When Ag<sub>3</sub>AsSe<sub>3</sub> (space group R3c, rhombohedral) is calculated with LAK, the calculated energy band gap is 1.18 eV.
When S (space group I4/mmm, tetragonal) (at 1 GPa) is calculated with HSE06+D3(BJ), the DOS within ~0.2 eV of E<sub>F</sub> is 0.239 states/eV per atom and the average Fermi velocity is 11.69 10⁵ m/s.